According to r2SCAN on HSE06 geometries, an oxygen–titanium divacancy in rutile TiO$_2$ (charge -1, spin 1/2, about C1 symmetry, nucleus: O with 3 Ti at 1.95 to 1.98 Å, 2.45 Å from the atom with the most spin) (remark: this charge is never the stable one) has a ¹⁷O quadrupole coupling constant of 1.48 MHz and an atomic spin population (Voronoi partitioning) of 0.129 electrons. According to r2SCAN on HSE06 geometries, interstitial N next to interstitial N in monoclinic HfO2 (P21/c) (charge +1, spin 1/2, about C1 symmetry, nucleus: O with 1 N at 1.38 Å and 3 Hf at 2.12 to 2.52 Å, 1.38 Å from the atom with the most spin) (remark: this charge is never the stable one) has a ¹⁷O quadrupole coupling constant of -12.3 MHz and an atomic spin population (Voronoi partitioning) of 0.114 electrons. According to DD-PBE0 on HSE06 geometries, a substitutional C impurity at the O site in ordered Hf$_{0.5}$Zr$_{0.5}$O$_2$ (Pc) (polar orthorhombic phase, Hf and Zr in alternate (001) planes, charge +3, spin 1/2, on the O site with 2 Hf and 2 Zr at a mean 2.19 Å, about C1 symmetry, nucleus: O with 2 Zr at 2.12 to 2.30 Å and 2 Hf at 2.12 to 2.33 Å, 2.76 Å from the atom with the most spin) (remark: the sign means little, as η is near 1) has a ¹⁷O quadrupole coupling constant of 0.76 MHz. At the DFT-HSE06 level, a substitutional Ti impurity at the Zr site in monoclinic ZrO$_2$ (P2$_1$/c) (charge +2, spin 1, about C1 symmetry, nucleus: O with 3 Zr at 2.06 to 2.14 Å, 4.99 Å from the atom with the most spin) (remark: a lower, rearranged state exists; the sign means little, as η is near 1) shows a ¹⁷O quadrupole coupling constant of -0.82 MHz and an EFG asymmetry parameter η of 0.97. At the r2SCAN on HSE06 geometries level, interstitial O next to interstitial O in α-quartz SiO2 (P3221) (charge -1, spin 1/2, about C1 symmetry, nucleus: O with 2 Si at 1.60 to 1.61 Å, 2.63 Å from the atom with the most spin) shows a ¹⁷O quadrupole coupling constant of -5.49 MHz and an atomic spin population (Voronoi partitioning) of 0.008 electrons. At the r2SCAN on HSE06 geometries level, a vacancy of O in theta-Al2O3 (C2/m) (charge +1, spin 1/2, on the O site with 3 Al at a mean 1.83 Å, about Cs symmetry, nucleus: O with 3 Al at 1.75 to 1.89 Å, 3.18 Å from the atom with the most spin, mean of 2 alike) (remark: this charge is never the stable one) shows a ¹⁷O quadrupole coupling constant of 2.56 MHz and an atomic spin population (Voronoi partitioning) of 0.026 electrons. According to r2SCAN on HSE06 geometries, a substitutional N impurity at the O site in alpha-quartz GeO$_2$ (charge 0, spin 1/2, about C1 symmetry, nucleus: O with 2 Ge at 1.74 Å, 2.85 Å from the atom with the most spin) has a ¹⁷O quadrupole coupling constant of -7.32 MHz and an atomic spin population (Voronoi partitioning) of 0.003 electrons. According to r2SCAN on HSE06 geometries, a complex of an interstitial N atom and an interstitial O atom in c-Si (charge 0, spin 1/2, about Cs symmetry, nucleus: O with 2 Si at 1.64 to 1.66 Å, part of the defect, 2.87 Å from the atom with the most spin) (remark: this charge is never the stable one) has a ¹⁷O quadrupole coupling constant of -4.72 MHz and an atomic spin population (Voronoi partitioning) of 0.014 electrons.